Calculated properties

* Ga vacancy near the interface of SiO2 on polar GaN, depth 3.9 Å in GaN, interface 2 = N-polar (000-1) GaN meeting SiO2, 4 N nearest neighbours: HISS (remark: one site in one model; shallow levels aren't counted; the defect moves or rebonds away from this site) stable charge with the Fermi level at the VBM of GaN 4 e, stable charge with the Fermi level at the CBM of GaN -3 e
* an N dangling bond (backed by three Ga) with added F near the interface of Al2O3 on GaN(0001), 1.2 Å into the GaN from interface 2, the N face, (000-1), of GaN against Al2O3: r2SCAN (remark: one site in one model; shallow levels aren't counted; a lower structure may be missing; the passivant doesn't stay bonded at the defect; the defect moves or rebonds away from this site; its depth differs with its charge) stable charge with the Fermi level at the VBM of GaN 0.00 e, stable charge with the Fermi level at the CBM of GaN -2 e